Computed values

1. AlGa3As4 (R3m, #160), +2% axial strain in the [1-100] direction: GFN1-xTB (tight binding) strain energy 2.231 meV/atom, uniaxial stress (tension positive) 1.539 GPa
2. Co3InPbS2 (R-3m), -1.5% biaxial strain in the (0001) plane: DFT-PBEsol strain energy 6.025 meV/atom, direction-averaged in-plane stress σip (positive for tension) -4.152 GPa
3. Ta4C3N (Fmm2, #42), applied [100]–[010] shear of +2.25%: DFT-PBE (remark: doubtful: it includes the strain energy of another functional's geometry) strain energy 2.463 meV/atom
4. Nb5Si3 (I4/mcm, #140), (001) biaxial strain, ε = +2%: CHGNet 0.3.0 (machine-learned potential) strain energy 5.287 meV/atom, direction-averaged in-plane stress σip (positive for tension) 2.667 GPa
5. ZrTi3O8 (P2/m), -1% biaxial strain in the (010) plane: DFT (r2SCAN) strain energy 2.622 meV/atom, direction-averaged in-plane stress σip (positive for tension) -3.871 GPa
6. ZnCdS2 (P3m1, #156), (0001) biaxial strain, ε = +2.4%: DFT-PBEsol strain energy 8.291 meV/atom, direction-averaged in-plane stress σip (positive for tension) 2.415 GPa
7. Ti3SrBa2O9 (P4mm, #99), (001) biaxial strain, ε = -0.8%: DFT (LDA) strain energy 1.888 meV/atom, direction-averaged in-plane stress σip (positive for tension) -2.957 GPa
8. AlGa2InO6 (R3, #146), -1% axial strain in the [0001] direction: DFT-PBE strain energy 1.058 meV/atom, uniaxial stress (tension positive) -2.627 GPa
9. BiSbSe3, nanosheet, isotropic in-plane strain of +2%: PET-MAD-S 1.6 (machine-learned potential) strain energy 5.297 meV/atom, mean in-plane stress (σxx + σyy)/2 (negative in compression) 1.409 N/m
10. In7Au4Sb (Amm2, #38), +3% axial strain in the [010] direction: PET-OMAD-S (machine-learned potential) strain energy 2.379 meV/atom, uniaxial stress (tension positive) 1.194 GPa
11. CaMnSnO4 (Imma), +3% uniaxial strain along [100], other dimensions held: rigid-ion Morse (force field) strain energy 8.126 meV/atom, uniaxial stress (tension positive) 6.118 GPa
12. NiCoO2 (P2/m, #10), (100) biaxial strain, ε = +2.4%: PET-OMat-S (machine-learned potential) (remark: doubtful) strain energy 10.24 meV/atom, direction-averaged in-plane stress σip (positive for tension) 6.917 GPa